{"formula": "Pt₃Sb₂Sr", "sg": "C2/m, #12", "xc": "r2SCAN", "occupation n_5d per Pt atom": 9.2, "platinum 5d band centre (filled states only, Fermi level at zero) [eV]": -3.33, "occupation n_5s per Sb atom": 1.7, "antimony 5s band centre (filled states only, Fermi level at zero) [eV]": -10.14, "occupation n_5p per Sb atom": 3.5, "antimony 5p band centre (filled states only, Fermi level at zero) [eV]": -4.16}
{"formula": "AcCs₃S₈V₂", "sg": "P3̄m1, #164", "xc": "r²SCAN+rVV10", "occupation n_5p per Cs atom": 6.0, "occupied Cs 5p band center relative to the valence band maximum [eV]": -7.34, "occupation n_6d per Ac atom": 1.9, "occupation n_5f per Ac atom": 0.6, "occupied Ac 5f band center relative to the valence band maximum [eV]": -2.58, "occupation n_3d per V atom": 3.7}
{"formula": "FeRuTaTi", "sg": "P4mm, #99", "xc": "r2SCAN", "occupation n_4d per Ru atom": 7.3, "ruthenium 4d band centre (filled states only, Fermi level at zero) [eV]": -3.25}
{"formula": "InPd₄Pt₇", "sg": "P1̄, #2", "xc": "r2SCAN", "occupation n_5p per In atom": 2.1, "indium 5p band centre (filled states only, Fermi level at zero) [eV]": -4.64}